Calculated properties

Formula & Symmetry & Case & Method & Lowest Γ-point phonon frequency excluding acoustic modes (imaginary reported as negative) [cm^-1] \\
\hline
Cs2AgAsBr6 & P4/mmm & - & PET-MAD-S 1.6 (machine-learned potential) & -79.05 \\
HfSc3N4 & Pm-3m & +3% uniaxial strain along [001] & MACE-MPA-0 (machine-learned potential) & 123.5 \\